Calculated properties

When a Dy substitutional on Hg in ordered Hg₀.₅Cd₀.₅O (space group C2/m) (atomic chemical potentials pinned by the products of host decomposition) is calculated with r2SCAN with HSE06 band edges (remark: The perfect crystal gains by a distortion that a defect or a carrier set off in the larger supercell, so it is probably unstable at 0 K, and these numbers are for the undistorted form), the formation energy (E_F = E_g/2) is 2.55 eV.
We ran r2SCAN+rVV10 with HSE06 band edges on a Sb substitutional on Ge in As₂GeK₂ (space group Ibam) and found that its emission linewidth at 300 K for electron capture by the +1 charge state is 0.30 eV.
We ran r2SCAN+rVV10 on the (10-10) surface of Sr3Se2S (space group P-3m1) (ending in Se (out of SrSe) over Sr (out of SrSe) and SrS) and found that its γ_surf is 1.16 J/m^2.
We ran r2SCAN on the AgO₆SiTe (001) surface (space group C2/c) (terminated by half a layer of Ag, with 3 O beneath) and found that its filled surface-state position with respect to the VB maximum is 0.30 eV, its depth of empty surface states below the conduction band minimum is 0.24 eV and its azimuthally averaged tensile surface stress is -1.2 N/m.